First-principles data

[r²SCAN] tetragonal Ga2Sn4BiAs (gallium tin bismuth arsenide) [I-4, no. 82]: polycrystalline transverse sound velocity = 2.052 km/s, Debye characteristic temperature from elastic data = 215.4 K
[MACE-MPA-0 (machine-learned potential)] orthorhombic WNb2SiGe [Pmc21, no. 26]: polycrystalline transverse sound velocity = 3.132 km/s, Debye characteristic temperature from elastic data = 417.2 K
[r²SCAN] Sr2Ca2Pt2Pd [R3m]: polycrystalline transverse sound velocity = 1.766 km/s, Debye characteristic temperature from elastic data = 198.2 K
[MACE-MPA-0 (machine-learned potential)] Ac4O4BrCl3 [I4mm]: polycrystalline transverse sound velocity = 1.952 km/s, Debye characteristic temperature from elastic data = 231.0 K
[PET-OMAD-S (machine-learned potential)] triclinic Sn2Ag3CuS4Se2 [P1, no. 1]: polycrystalline transverse sound velocity = 1.635 km/s, Debye characteristic temperature from elastic data = 191.8 K
[PET-OMat-S (machine-learned potential)] monoclinic Ag2Sb2SeS5 [Cm, no. 8]: polycrystalline transverse sound velocity = 1.523 km/s, Debye characteristic temperature from elastic data = 172.9 K
[PET-OMat-S (machine-learned potential)] monoclinic BiNi2SbAsP [P21, no. 4]: polycrystalline transverse sound velocity = 2.204 km/s, Debye characteristic temperature from elastic data = 278.8 K
[PET-OMat-S (machine-learned potential)] Ni8Cu2Au [C2/m]: polycrystalline transverse sound velocity = 2.571 km/s, Debye characteristic temperature from elastic data = 379.4 K
[GGA-PBEsol] SrCa5S6 [C2/m]: polycrystalline transverse sound velocity = 3.737 km/s, Debye characteristic temperature from elastic data = 432.7 K
[rigid-ion Morse (force field)] monoclinic Ba3ZnNi2O6 (barium zinc nickel oxide) [C2, no. 5]: polycrystalline transverse sound velocity = 2.253 km/s, Debye characteristic temperature from elastic data = 291.5 K
[SevenNet-0 (machine-learned potential)] orthorhombic Pd2AuCu4 intermetallic [Cmcm, no. 63] (remark: doubtful: it relaxed to a cell whose proportions differ from the given one's by over 8%): polycrystalline transverse sound velocity = 1.775 km/s, Debye characteristic temperature from elastic data = 248.7 K
[GGA-PBEsol] orthorhombic HgZn2S3 (mercury zinc sulfide) [Fdd2, no. 43]: polycrystalline transverse sound velocity = 2.200 km/s, Debye characteristic temperature from elastic data = 266.0 K